SevenNet-l3i5 (machine-learned potential) predicts that CuRu3 in R-3m has a bulk modulus of 298 GPa.